a-HfO2, reaction Hf-O + H2 → Hf-H + H-O of one molecule with one Hf-O bond, at one 2.2 Å bond picked as typical, with the attacked Hf bonded to 8 O, and the leaving O to 3 Hf at angles of 103° and 144° to the bond by r2SCAN on r2SCAN+rVV10 geometries (remark: not checked against measurements; a learned potential made the glass; the search is unsure in glasses with a metal) → ΔE(free molecule + empty glass → pre-reaction complex) 0.51 eV
rutile-type OsO2, r2SCAN structure by LAK + Boltzmann transport with a constant mean free path (remark: the same calculation in r2SCAN missed its lab check) → Hall carrier density at 295 K from the absolute value of the average Hall coefficient 1.36 ×10²² cm⁻³, 295 K Hall mobility per nm of MFP 2.58 cm²/(V s)
oxygen atom transfer between MoI4 and N2O to give MoOI4 and N2 in the gas phase by transition-state theory with Eckart tunneling on ωB97M-V//ωB97X-D3(BJ) (remark: this method missed its lab check on rates; spin-contaminated; needs a change of spin, so may be far slower; a path in another spin may be far faster) → log₁₀ reaction probability per collision (100 °C, singlet surface, high-pressure limit) -24.5, log₁₀ reaction probability per collision (200 °C, singlet surface, high-pressure limit) -20.4, log₁₀ reaction probability per collision (300 °C, singlet surface, high-pressure limit) -17.5, log₁₀ reaction probability per collision (400 °C, singlet surface, high-pressure limit) -15.4
reaction AlH(N(CH3)3)* → Al(N(CH3)3)* + H* on Al-terminated θ-CuAl2(001) by harmonic transition-state theory on optB88-vdW//rev-vdW-DF2 (remark: the same calculation in rev-vdW-DF2 missed its lab check on barriers; the surface itself rearranges) → decadic logarithm of the forward rate coefficient in s⁻¹ at 200 °C 10.2, decadic logarithm of the forward rate coefficient in s⁻¹ at 300 °C 10.7, decadic logarithm of the forward rate coefficient in s⁻¹ at 400 °C 11.0, log10(k_rev/s⁻¹) at 300 °C, per site at unit coverages 11.3
BaPd in Cmcm, r2SCAN structure, axes a < c < b by r2SCAN + Boltzmann transport with a constant mean free path (remark: this method missed its lab check; the mean Hall coefficient's sign depends on the scattering that is assumed; the bands' parts of the mean Hall coefficient nearly cancel, so unequal scattering could change even its sign; so anisotropic that a polycrystal's value can lie far from the mean) → ordinary RH (B ∥ a, B → 0, 295 K) 18.0 ×10⁻¹⁰ m³/C, normal Hall coefficient at 295 K (low field along b, negative for n-type conduction) 83.9 ×10⁻¹⁰ m³/C, 295 K low-field ordinary Hall coefficient (B along c, electrons negative, holes positive) -51.5 ×10⁻¹⁰ m³/C, low-field ordinary Hall constant at 295 K, averaged over field directions (positive if hole-like) 16.8 ×10⁻¹⁰ m³/C
an isolated pair of neutral Pb and Bi atoms, lowest electronic state found, spin-unrestricted by scalar-relativistic r2SCAN → difference between the numbers of majority- and minority-spin electrons at 1.1 Å 1, difference between the numbers of majority- and minority-spin electrons at 1.2 Å 1, difference between the numbers of majority- and minority-spin electrons at 1.3 Å 1, difference between the numbers of majority- and minority-spin electrons at 1.4 Å 1, difference between the numbers of majority- and minority-spin electrons at 1.5 Å 1, difference between the numbers of majority- and minority-spin electrons at 1.6 Å 1
cubic MgO in #225, B_Mg-F_O pair, charge +1, Cs symmetry, local vibrational mode: the highest of 3, mainly a stretch of O-B by DFT (r2SCAN) (remark: its lab check passed, but had no case like this) → ω_harm 805 1/cm, harmonic vibrational frequency with the defect's ¹¹B replaced by ¹⁰B 832 1/cm, harmonic frequency ω with an O atom 1.52 Å away from the defect's B labeled as ¹⁸O instead of ¹⁶O 798 1/cm
non-polar orthorhombic (Pbcn) HfO2 with Mg on 6.25% of the cation sites and compensating vacancies on 3.12% of the O sites, stress-free, one quasi-random Hf30Mg2O62 cell by HSE06 on r2SCAN+rVV10 geometries (remark: not checked against measurements) → calculated bandgap energy (counting any defect levels) 5.52 eV
an isolated pair of neutral Fe and Tc atoms, lowest electronic state found, spin-unrestricted by scalar-relativistic MP2 (remark: unlike r2SCAN's) → difference between the numbers of majority- and minority-spin electrons at 1.4 Å 3, difference between the numbers of majority- and minority-spin electrons at 1.6 Å 1
bare (110)-oriented tungsten surface, surface W atom (bonded to 10 W, and to Br of the adsorbate; level with the adsorbate-free surface's top heavy atom; one of 4 alike) beside reacted HfBr4 (split into Br2Hf (on W) and 2 × Br (on W)), coverage 0.88 per nm² by r2SCAN+rVV10 (remark: other products may be lower) → length of the shortest tungsten–tungsten bond 2.69 Å, max. W-W bond distance 3.18 Å, W–Br bond length to the adsorbate 2.68 Å
the reaction CO* → C* + O* on Rh(111) precovered with 4.0 C per nm², 1.01 nm² cell by r2SCAN+rVV10//rev-vdW-DF2 (remark: not checked against measurements; the slab's lower magnetic state isn't used) → reaction energy with each species adsorbed separately 1.62 eV
reaction of [Fe(H2O)6]³⁺ with C2H3N3 in water to yield [Fe(C2H3N3)(H2O)5]³⁺ and H2O, ligand, in any protonation state: 1,2,4-triazole by r2SCAN-D4/SMD//B3LYP-D4 with 12 explicit outer waters (remark: the same calculation in ωB97M-V/SMD missed its lab check; the method's mean absolute error on like measurements is 1.9 log units) → binding constant expressed as log10 K at 25 °C 0.0
amorphous gallium zinc oxide with an atomic Ga:Zn ratio of 1:1, Ga atom (bonded to 4 O; 3.09 Å from the defect) at an O vacancy (charge 0; the missing O was bonded to 1 Ga and 2 Zn; nearest metals Ga at 1.4 Å, Zn at 1.6 Å, Zn at 2.2 Å, Ga at 3.1 Å and Ga at 3.5 Å) by DFT (r2SCAN) (remark: such values missed their lab check; a learned potential made the glass) → ⁷¹Ga quadrupolar coupling constant C_Q 17.2 MHz, quadrupole asymmetry parameter η 0.29
4H-SiC in #186, O_C, 4H polytype, hexagonal (h) C site, charge +2, no free-carrier scattering, 1e20 defects/cm³ by PBEsol (partly with r2SCAN force constants) + T-matrix and Boltzmann transport (remark: the same calculation in r2SCAN missed its lab check on dopants that give free carriers; the defect's scattering is probably a little low) → in-plane (⊥ c) lattice thermal conductivity at room temperature 257 W/(m K), c-axis lattice thermal conductivity κL at room temperature 219 W/(m K)
In-Ga-Zn oxide (amorphous, 1:3:2 metal atomic ratio), Ga atom (bonded to 4 O; 3.72 Å from the defect) at interstitial H (charge -1; as H on metal; nearest metals Zn at 1.7 Å, Zn at 1.7 Å, Ga at 2.8 Å, Ga at 3.0 Å and Ga at 3.4 Å) by DFT (r2SCAN) (remark: such values missed their lab check; a learned potential made the glass; usually not the lowest form at this charge) → ⁷¹Ga quadrupolar coupling constant C_Q -6.8 MHz, quadrupole asymmetry parameter η 0.52
interstitial nitrogen in an a-HfO2 stack contacted on both sides by TaN(001) electrodes, 2.1 Å from the electrode's outer plane at interface 1, 8.0×10¹³ per cm² by DFT-PBEsol (remark: one site in one model; the oxide holds a little charge at the Fermi level; only its sign was checked against measurements) → electron barrier shift (positive for an increase in effective work function) 0.10 eV
ReOCl⁻ formation by electron attachment to gas-phase ReO2Cl with loss of a neutral oxygen atom by ωB97M-V//ωB97X-D3(BJ) (remark: not checked against measurements) → 0 K thermochemical limit for the reaction 4.46 eV
Σ11 (113)[1-10] symmetric tilt grain boundary in CsCl-type NiAl by RPBE (remark: not checked against measurements) → work of separation, W_sep 2.89 J/m2
Zn in P63/mmc, slip by 1/3[-12-10] on (10-11) by DFT (r2SCAN) → length of the slip vector, b 2.604 Å
Al-doped rutile TiO2 with 2 Al replacing Ti and 1 O vacancy per 16 formula units, lowest arrangement found, (100) film clamped to the lattice of RuO2, space group P1 by r2SCAN+rVV10 (remark: not checked against measurements; the rutile cell can't hold a distortion that may lower it) → strain energy E_strain relative to the zero-stress cell 91.1 meV per formula unit, in-plane stress (σxx + σyy)/2 (tensile positive) 7.2 GPa, in-plane misfit strain from the basal lattice constant (tensile positive) -2.24 %, film in-plane strain set through cell parameter c (positive in tension) 5.62 %
gas-phase reaction AlMeCl2 → AlMeCl + Cl by PBE0-D3(BJ) (remark: not checked against measurements) → BDE at 298 K 483.7 kJ/mol, ΔrS(298 K, 1 bar) 137 J/(mol K)
D023-Ga3Zr, r2SCAN structure by LAK + Boltzmann transport with a constant mean free path (remark: not checked against measurements) → transverse orbital magnetoresistance ratio averaged over three axes for field times mean free path of 100 T nm 1.2 %, transverse orbital magnetoresistance ratio averaged over three axes for field times mean free path of 1000 T nm 40 %, longitudinal orbital magnetoresistance Δρ/ρ at Bℓ = 100 T nm, averaged over three axes 0.74 %, longitudinal orbital magnetoresistance Δρ/ρ at Bℓ = 1000 T nm, averaged over three axes 22 %
amorphous In-Ga-Zn oxide (In:Ga:Zn = 1:1:4), O atom (bonded to 1 In, 1 Ga and 2 Zn; 2.87 Å from the defect) at an O vacancy (charge 0; the missing O was bonded to 1 In, 1 Ga and 1 Zn; nearest metals In at 1.1 Å, Zn at 1.8 Å, Ga at 2.9 Å, Zn at 3.1 Å and Zn at 3.3 Å) by LAK on r2SCAN geometries (remark: such values missed their lab check; a learned potential made the glass) → NQCC C_Q for ¹⁷O 3.25 MHz
Si(100)-(2×1), with one H on each dimer atom, C atom (in C5H13O2Si; bonded to 3 H and C) of the adsorbed product of the step Si-H* + Si(nPr)(OMe)3 → Si-Si(nPr)(OMe)2* + MeOH, coverage 0.85 per nm² by PBEsol ΔSCF on r2SCAN+rVV10 geometries (remark: its lab check passed, but had no case like this; the product may have lower forms) → carbon 1s ionisation energy referred to the adsorbate-free surface's vacuum level after calibration against a single measured line 289.60 eV